Hf6CNO in P312 by r2SCAN+SOC => average DOS within approximately ±0.2 eV of the Fermi level 0.600 states/eV per atom
Cu2ZnSnSe3Te in Cm, (001) biaxial strain, ε = +1.2% by r2SCAN+SOC => average DOS within approximately ±0.2 eV of the Fermi level 0.041 states/eV per atom
Mg3Au2Cu in Cmmm, at the lattice parameters of Mg3Ir2Cu by DFT (r2SCAN) => average DOS within approximately ±0.2 eV of the Fermi level 0.250 states/eV per atom
hexagonal tungsten carbide in P-6m2, +6.75% shear deformation between [0001] and [11-20] by SCAN => average DOS within approximately ±0.2 eV of the Fermi level 0.148 states/eV per atom, elastic strain energy 48.29 meV/atom, shear stress 21.90 GPa
Pt3Sb in P63/mmc by r2SCAN+D3(BJ)+SOC => average DOS within approximately ±0.2 eV of the Fermi level 0.537 states/eV per atom
Sr2Mg2PdPtSi4 in C222, (100) biaxial strain, ε = +2.25% by WC => average DOS within approximately ±0.2 eV of the Fermi level 0.338 states/eV per atom
VWCN in Amm2 by HISS => average DOS within approximately ±0.2 eV of the Fermi level 0.066 states/eV per atom
LaCaAuAg in F-43m by DFT (PBEsol) => average DOS within approximately ±0.2 eV of the Fermi level 0.728 states/eV per atom, mean Fermi velocity ⟨vF⟩ 4.507 10⁵ m/s, G_VRH 22.41 GPa, VRH Young's modulus 60.01 GPa, elastic stiffness c11 87.07 GPa, elastic stiffness c12 49.63 GPa
ordered TiTa0.5Nb1.5 in P3m1 by optB88-vdW => average DOS within approximately ±0.2 eV of the Fermi level 1.474 states/eV per atom
MgVGe in P4/nmm by hybrid DFT (HSE06) => average DOS within approximately ±0.2 eV of the Fermi level 0.370 states/eV per atom
MgCdPd3Si in R3m, uniaxially strained by -1.6% along [1-100] by DFT-LDA => average DOS within approximately ±0.2 eV of the Fermi level 0.218 states/eV per atom
HfCuSn in P63mc, uniaxially strained by -2% along [1-100] by SCAN+rVV10 => average DOS within approximately ±0.2 eV of the Fermi level 0.361 states/eV per atom